Simulation summary

Q: What does HSE06 hybrid DFT give for sodium replacing tantalum (NaTa) in LiNbO3-type lithium metatantalate (remark: this charge state isn't settled)?
A: The distance from the Na atom to its nearest neighbour, O (charge 0) is 2.07 Å and the displacement of the Na atom from the lattice site (charge 0) is 0.40 Å.

Task: estimate the DD-RSH-CAM result for Na on Si's site in HfSiO4 (I41/amd).
Answer: distance from the Na atom to its nearest neighbour, O (charge +3) 2.14 Å, displacement of the Na atom from the lattice site (charge +3) 1.67 Å, distance from the Na atom to its nearest neighbour, O (charge +2) 2.03 Å, displacement of the Na atom from the lattice site (charge +2) 1.70 Å, distance from the Na atom to its nearest neighbour, O (charge +1) 1.99 Å and displacement of the Na atom from the lattice site (charge +1) 1.51 Å